trigonal ordered Mg₀.₅Cd₀.₅S₀.₅Se₀.₅ (P3m1) by optB88-vdW => calculated largest gap near EF 1.401 eV, calculated HOMO-LUMO gap 1.401 eV